Simulation summary

Q: What does M06-SX give for GaAl$_{2}$P$_{2}$As in P3m1 (+1.5% equibiaxial strain in (0001))?
A: The computed smallest valence-to-conduction band gap at the same k-point is 2.356 eV.

Q: What does PBEsol give for γ-TiCu in P4/nmm (+1.2% equibiaxial strain in (100)) (remark: without LO-TO splitting)?
A: The highest Γ-point phonon frequency is 305 cm⁻¹.

Q: What does HSE06 give for Ta$_{2}$Co in I4/mcm (+1% equibiaxial strain in (110))?
A: The lowest optical phonon frequency at Γ (imaginary shown as negative) is 73.37 cm⁻¹.

Q: What does PET-OMAD-S (machine-learned potential) give for ordered Al$_{0.75}$Ga$_{0.25}$ in Pm-3m?
A: The formation energy is 0.0 eV atom⁻¹.